{"compound": "monoclinic hafnia", "system": "mercury on the hafnium site (Hg_Hf), charge -3, spin 1/2, about C1 symmetry, nucleus: O with 3 Hf at 2.07 to 2.16 Å, 2.64 Å from the atom with the most spin", "method": "hybrid DFT (HSE06)", "remark": "this charge is never the stable one", "p-orbital spin population in the atom's PAW sphere [electrons]": 0.023}
{"compound": "α-quartz silica", "system": "aluminum-potassium pair (Al_Si–K_i), charge +1, spin 1/2, about C1 symmetry, nucleus: O with 2 Si at 1.61 to 1.63 Å, 4.84 Å from the atom with the most spin", "method": "hybrid DFT (HSE06)", "remark": "HSE06, which gave the structure, may spread the hole too far", "p-orbital spin population in the atom's PAW sphere [electrons]": 0.013}
{"compound": "wurtzite GaN", "space_group": "P63mc", "system": "Mg on Ga's site next to P on N's site, charge 0, spin 1/2, about C3v symmetry, nucleus: N with 3 Ga at 1.91 to 1.93 Å and 1 Mg at 1.99 Å, 3.28 Å from the atom with the most spin, mean of 3 alike", "method": "hybrid DFT (HSE06)", "p-orbital spin population in the atom's PAW sphere [electrons]": 0.044}
{"compound": "monoclinic ZrO2", "space_group": "P21/c", "system": "Si on Zr's site next to Ta on Zr's site, charge 0, spin 1/2, about C1 symmetry, nucleus: O with 3 Zr at 2.08 to 2.14 Å, 2.79 Å from the atom with the most spin", "method": "hybrid DFT (HSE06)", "remark": "this charge is never the stable one", "p-orbital spin population in the atom's PAW sphere [electrons]": 0.021}
{"compound": "beta-gallium(III) oxide", "system": "indium-sulfur pair (In_Ga–S_O), charge +1, spin 1/2, on the O site with 3 Ga at a mean 1.91 Å and the Ga site with 6 O at a mean 2.00 Å, about C1 symmetry, nucleus: O with 3 Ga at 1.88 to 2.06 Å and 1 In at 2.18 Å, 3.05 Å from the atom with the most spin", "method": "hybrid DFT (HSE06)", "remark": "this charge is never the stable one", "p-orbital spin population in the atom's PAW sphere [electrons]": 0.021}
{"compound": "alpha-Al2O3", "space_group": "R-3c", "system": "Ga on Al's site next to a vacancy of Al, charge 0, spin 3/2, about C1 symmetry, nucleus: O with 3 Al at 1.87 to 1.94 Å, 3.23 Å from the atom with the most spin", "method": "hybrid DFT (HSE06)", "remark": "a state with opposed spins is lower; the ground state is unsure", "p-orbital spin population in the atom's PAW sphere [electrons]": 0.640}